First-principles data

compound & space group & system & theory & remark & result & experimental value \\
\hline
table salt (NaCl) & - & (001) face, 14.0 Å slab & LDA & - & VBM depth below vacuum 6.60 eV & NaCl (Fm-3m): ionisation energy 8.54 eV (photoelectric threshold) \\
MoS₄Se₂W₂ & - & 2D slab & GGA-PBEsol & doubtful & E_vac − E_CBM 4.06 eV & - \\
delafossite PdCoO2 & R-3m & - & GGA-PBE & doubtful: the average over energy may be far from the value at the Fermi level itself, and can even change the other way & electronic DOS in a window of about ±0.4 eV centered on the Fermi energy 0.350 states/eV per atom & - \\
CsCl-type rubidium bromide (110) & #221 & 8.6 Å slab & PBE0@PBE & - & VBM depth below vacuum 6.47 eV & - \\
NiSi2 & Fm-3m & (111) surface, 12.5 Å film & GGA-PBE & - & E_vac − EF 4.44 eV & NiSi2 (Fm-3m): work function 5.03 eV \\
alpha-cristobalite germanium oxide & - & - & PBE+D3(BJ) & doubtful: it includes the strain energy of another functional's geometry & heat of formation -1.62 eV/atom & GeO2 (phase not stated): formation enthalpy -129.2 kcal/mol (298 K, apparently amorphous form, calorimetry) \\
xenotime-type scandium arsenate & - & - & GGA-PBE & - & heat of formation -2.23 eV/atom & - \\
orthorhombic ordered Hf₀.₅Ti₀.₅Si₂ & #38 & neutral vacancy on the Si sublattice (next to 2 Hf, 6 Si and 2 Ti), -2.4% biaxial strain in the (010) plane of the ordered structure, 30-atom supercell & GGA-PBE & - & average outward relaxation of the first-neighbor shell around the defect -0.025 Å; maximum change in position of a host atom 0.082 Å & - \\
trigonal C₃NbTa₂ & #164 & substitutional Sn on the Nb site, 1 out of 4 & r2SCAN+SOC & - & electronic DOS in a window of about ±0.4 eV centered on the Fermi energy 0.322 states/eV per atom & - \\
monoclinic GeN₄Sn₂ & #11 & - & SevenNet-l3i5 (machine-learned potential) & - & atomic volume 15.8 Å³/atom & - \\
trigonal Cd₂MgO₃ & #164 & neutral vacancy on the Cd sublattice, simulation box of 24 atoms & revPBE+D3(BJ) & - & cell spin magnetic moment 2 μ_B; maximum atom-resolved spin moment 0.298 μ_B & - \\
hexagonal ordered Hf₀.₂₅Ti₀.₇₅ (0001) & #194 & 9.3 Å slab & GGA-PBEsol & - & E_vac − EF 4.48 eV & - \\